Computed values

crystal, space group, functional, highest polar LO phonon frequency [cm⁻¹]
KMgBO3, P213, DFT (r2SCAN), 1392
monoclinic Sr2Ag(BO3)2, No. 12, r2SCAN and HSE06, 1415
cubic Ca4Mg4Fe3H22, No. 215, DFT (r2SCAN), 1768
triclinic CuSn(NH3)2(OH)6, No. 2, r2SCAN+rVV10 and HSE06, 3577